{"formula": "monoclinic BaPbLa2Ga2O8", "sg": "P21, #4", "xc": "r2SCAN", "net magnetization [Bohr magnetons per atom]": 0.00}
{"formula": "orthorhombic FeNiB2", "sg": "Pmc21, #26", "xc": "r2SCAN", "bulk modulus B0 [GPa]": 255}